First-principles data

- amorphous Zr65Nb19Ta16: r2SCAN (remark: a learned potential made the glass) ρ 8.164 g/cm³, mean coordination 12.49, mean nearest-neighbour bond distance 3.139 Å, ΔE_form 0.161 eV/atom
- amorphous O0.6Al0.4, gold-on-aluminum substitution: HSE06 (remark: this method failed its lab check; a learned potential made the glass) standard deviation of the (0/-1) charge transition level above the VBM across sites 0.67 eV, standard deviation of the (-1/-2) charge transition level above the VBM across sites 0.34 eV, standard deviation of the (0/-2) charge transition level above the VBM across sites 0.50 eV
- amorphous Nb71Bi29 oxide: r²SCAN+rVV10 (remark: a learned potential made the glass) ρ 5.54 g/cm³
- amorphous SiBaOxNy (Si:Ba = 75:25, O:N = 49:51): r²SCAN+rVV10 (remark: a learned potential made the glass) harmonic vibrational heat capacity per unit mass at 100 K 0.188 J/g·K, harmonic vibrational heat capacity per unit mass at 150 K 0.283 J/g·K, harmonic vibrational heat capacity per unit mass at 200 K 0.365 J/g·K, harmonic vibrational heat capacity per unit mass at 250 K 0.434 J/g·K, harmonic vibrational heat capacity per unit mass at 300 K 0.492 J/g·K, harmonic vibrational heat capacity per unit mass at 400 K 0.577 J/g·K